Computed values

Compound & Symmetry & Method & First-neighbor distance r(Te–S) [Å] & First-neighbor distance r(Ag–S) [Å] & First-neighbor distance r(Cs–S) [Å] \\
\hline
CsAgTeS3 & P21/c & r2SCAN+rVV10 & 2.37 & 2.57 & 3.51 \\